Computed values

Q: What does PBE+D3 give for a two-dimensional structure of antimony sulfide (R3̄m) (1L)?
A: The cleavage energy is 0.38 J/m2.

Q: What does PBE+D3(BJ) give for a two-dimensional structure of Sb₂Se₂Te (R3̄m) (2 ML)?
A: The cleavage energy is 0.44 J/m2.

Q: What does PBE+D3(BJ) give for a two-dimensional structure of SnPb₃I₈ (P2/m) (1L)?
A: The cleavage energy is 0.19 J/m2.

Task: estimate the PBE+D3(BJ) result for a two-dimensional structure of 2H-WSSe (2 ML).
Answer: cleavage energy 0.64 J/m2